Calculated properties

Task: estimate the r²SCAN result for CdSc2O4 [Fd-3m].
Answer: modulus of rigidity 59 GPa and E-modulus 158 GPa